Computed values

PbSnSSe in R3m / PET-OMAD-S (machine-learned potential) / lowest optical phonon at the zone centre (negative if imaginary) 40.60 cm⁻¹
Li2ZnSi3 in P3m1, no. 156 / PET-OMat-S (machine-learned potential) / lowest optical phonon at the zone centre (negative if imaginary) 122.7 cm⁻¹
Ti2PtNiGe2 in R3m, no. 160 / MACE-MPA-0 (machine-learned potential) / lowest optical phonon at the zone centre (negative if imaginary) 91.63 cm⁻¹
Ga3Al3As3Bi2Sb in Cm, no. 8 / PET-OMat-S (machine-learned potential) / lowest optical phonon at the zone centre (negative if imaginary) 48.62 cm⁻¹
Hf4PtS8Se2 in Cm, no. 8 / PET-MAD-S 1.6+D3(BJ) (machine-learned potential) / lowest optical phonon at the zone centre (negative if imaginary) 40.00 cm⁻¹
Fe2CoNiB2 in Fmm2, no. 42 / PET-OMat-S (machine-learned potential) / lowest optical phonon at the zone centre (negative if imaginary) 117.0 cm⁻¹
Co2PtPd in Pmmm, no. 47 / SevenNet-0 (machine-learned potential) / lowest optical phonon at the zone centre (negative if imaginary) 64.54 cm⁻¹
GaAlAsBi in R3m, no. 160 / LDA / lowest optical phonon at the zone centre (negative if imaginary) 40.74 cm⁻¹
BiSbSeTe2 in R3m, no. 160 / PBEsol+D3(BJ) / lowest optical phonon at the zone centre (negative if imaginary) 56.58 cm⁻¹
Bi5SbSeTe8 in Cm, no. 8 / MACE-MPA-0+D3(BJ) (machine-learned potential) / lowest optical phonon at the zone centre (negative if imaginary) 35.92 cm⁻¹
CaZrAl2Pb2 in I4mm / PET-MAD-S 1.6 (machine-learned potential) / lowest optical phonon at the zone centre (negative if imaginary) 58.16 cm⁻¹
HfZrN2 in Pmmn, no. 59 / PBEsol / lowest optical phonon at the zone centre (negative if imaginary) 140.5 cm⁻¹